Computed values

HSE06 gives the (100) surface of TiB (Cmcm) (4.9 Å film) an electron work function of 3.9 eV. PBEsol predicts that a (10-10) film of Sr2Pt3Zn6 (about 13 Å thick (on the ordered crystal's own axes), with Ag for the outermost Pt) has an electron work function of 3.4 eV. HSE06 predicts that a WTi₂SiC₄(11-20) slab (P3m1, trigonal) (d_slab = 8.1 Å) (remark: doubtful: this k-mesh is coarse for a metal) has an electron work function of 3.9 eV. r²SCAN predicts that the (110) surface of Ti4IrCo (P4/mmm) (8.5 Å film) has an electron work function of 4.2 eV.